DFT results

PBEsol gives H interstitial in a TiN(001)/monoclinic HfO$_{2}$(010)/TiN(001) stack containing 7.5 additional O per nm² (at a depth of 3.9 Å into the electrode from interface 2, 9.4×10¹³ cm⁻²) (remark: one site in one model; only metastable here; only its sign was checked against measurements) a shift of the electron barrier (positive if the effective work function rises) of -0.03 eV.